Calculations on a neutral Si vacancy (site 2 of 2) in GeSiO4 (Pmmm) (48-atom cell) with DFT (PBEsol) (remark: doubtful: the moment doesn't fit the electron count, so bands are partly filled on this k-mesh) yield a net spin moment of the cell of 3.285 μB and a largest spin moment on one atom of 0.374 μB.

Calculations on P substituting for Te in UAsTe (P4/nmm) (1 in 8) with HISS (remark: doubtful: the cells may be in different spin or electronic states, so their differences needn't come from the stated change) yield a net spin moment of the cell of 19.08 μB and a largest spin moment on one atom of 2.610 μB.

Calculations on neutral He in an interstitial position (He_i) in Cr5CsS8 (C2/m) (28-atom cell) with DFT (PBEsol) (remark: not the ground state) yield a net spin moment of the cell of 30 μB and a largest spin moment on one atom of 2.772 μB.

Calculations on a neutral Zr vacancy (V_Zr) (8-fold site) in PbZr3O8 (I-42m) (24-atom cell) with DFT (PBEsol) yield a net spin moment of the cell of 4 μB and a largest spin moment on one atom of 0.531 μB.

Calculations on a neutral Sr vacancy in SrTeO4 (I41/a) (24-atom cell) with DFT (PBEsol) yield a net spin moment of the cell of 1.996 μB and a largest spin moment on one atom of 0.412 μB.

Calculations on a Si substitutional on Al (Si_Al) in AlLiCs2Cl6 (Fm-3m) (1 in 4) with mBEEF yield a net spin moment of the cell of 1 μB and a largest spin moment on one atom of 0.311 μB.

With HISS, we obtain for a neutral Fe-on-Pt antisite (Fe_Pt) in PtCo2FeN (P4/mmm) (30-atom cell) a net spin moment of the cell of 44.66 μB and a largest spin moment on one atom of 3.256 μB.

Calculations on a Co substitutional on Si (Co_Si) in stannite-type ZnCu2SiTe4 (1 in 4) with r2SCAN meta-GGA (remark: doubtful: the moment doesn't fit the electron count, so bands are partly filled on this k-mesh) yield a net spin moment of the cell of 2.199 μB and a largest spin moment on one atom of 2.114 μB.